[r²SCAN+rVV10] LaPtTe [Pnma]: average volume per atom = 26.1 A^3/atom
[r²SCAN+rVV10] FrCaI₃ [P6₃/mmc, No. 194]: net magnetization = 0.00 Bohr magnetons per atom
[DFT-HSE06] Dion–Jacobson CsBa₂Ta₃O₁₀: theoretical bandgap = 3.50 eV
[r²SCAN+rVV10] Sn₃WO₆ [C2/c, No. 15]: ΔHf = -1.80 eV/atom
[DD-r²SCANH with spin-orbit coupling] ZrSeS [P3̄m1, No. 164]: theoretical bandgap = 0.88 eV; vs lab value: band gap = 1.46 eV (single crystal, n-type, approximate)
[r²SCAN+U] Tl2FeAlO4 [I-4]: net magnetization = 0.00 Bohr magnetons per atom
[DFT-r2SCAN] FeSi [F4̄3m, No. 216], without spin polarization: ΔHf = 1.08 eV/atom; vs lab value: FeSi (P213): formation enthalpy = -78.8 kJ/mol (298.15 K)
[DFT-r2SCAN] ZrFePo [F4̄3m, No. 216]: ρ = 9.92 g/cm³, energy above the convex hull of competing phases = 405 meV per atom, crystal binding energy relative to isolated atoms = 4.26 eV/atom
[DFT-r2SCAN] RaPb₄WO₈ [P4̄n2, No. 118]: theoretical Eg^dir = 3.15 eV
[DFT-r2SCAN] Sc₄Fe₂AlSi₃ [P1̄, No. 2]: average volume per atom = 17.0 A^3/atom
[DFT-r2SCAN] Pt₂TlBi [P6̄m2, No. 187]: ΔHf = -0.23 eV/atom
[r²SCAN+U+rVV10] CaMn₄O₈ [P1̄, No. 2]: theoretical Eg^dir = 1.15 eV
[r²SCAN+rVV10] PbB₂O₃F₂ [P31m, No. 157]: net magnetization = 0.00 Bohr magnetons per atom
[r²SCAN+rVV10] CsTl₂Br₃ [P3̄m1, No. 164]: theoretical bandgap = 3.43 eV
[DFT-r2SCAN] CaNi₂MnO₆ [C2, No. 5]: ρ = 4.43 g/cm³, energy above the convex hull of competing phases = 16 meV per atom, crystal binding energy relative to isolated atoms = 5.01 eV/atom
[DFT-r2SCAN] TiCrB [P6̄2m, No. 189], without spin polarization: incompressibility = 230 GPa